NbCuTe<sub>2</sub>(001) surface (P2<sub>1</sub>/m), 13.8 Å thick layer by MACE-MPA-0 (machine-learned potential) => surface energy 0.45 J/m²
LaPtNi<sub>2</sub>Pd<sub>2</sub> (Cmmm) by AM05 (remark: doubtful: it includes the strain energy of another functional's geometry) => energy of mixing from LaPtPd4 and LaPtNi4 in the Cmmm structure 11.00 meV/atom
MgHf<sub>3</sub>Pd<sub>12</sub> (P4/mmm), Vac<sub>Hf</sub><sup>×</sup> defect (site 2 of 2), 32-site supercell, all Δμ = 0 relative to the elemental phases by r2SCAN meta-GGA => defect formation energy 5.32 eV
HfLi<sub>3</sub>AuHg (P3m1) by DFT (PBEsol) => volume 18.0 Å³ per atom
TiCo (Pnma), (100) surface, 5.2 Å film by HISS => work function 3.51 eV
Mn<sub>2</sub>Pd<sub>4</sub>InSn (R-3m), Vac<sub>In</sub><sup>×</sup> defect, periodic cell with 32 atoms by HSE06 hybrid DFT => density of states within about 0.4 eV of the Fermi level 0.331 states/eV per atom, spin polarisation near the Fermi level -6.07 %, largest spin moment on one atom 4.493 μB
TiNiGe<sub>2</sub> (P4/nmm) by DFT-LDA => density of states within about 0.2 eV of the Fermi level 0.754 states/eV per atom
Ti2IrSi2 (P4/mbm), (100) surface, 6.1 Å film by r2SCAN meta-GGA => work function 4.33 eV
K<sub>3</sub>H<sub>2</sub>F (Immm) by r2SCAN+rVV10 => mean electron mass 0.69 electron masses
Zr<sub>3</sub>TiS<sub>8</sub> (R-3m), atomically thin sheet, 1L nanosheet by r2SCAN+rVV10 => electron affinity 5.63 eV
SnGe<sub>4</sub>C (I-4m2) by DFT (PBEsol) => lowest optical phonon at the zone centre (negative if imaginary) 46.10 cm⁻¹
Mg2TiIr5B2 (P4/mbm), Ta substituting for Ti, 1 in 4 by r2SCAN meta-GGA => density of states within about 0.4 eV of the Fermi level 0.184 states/eV per atom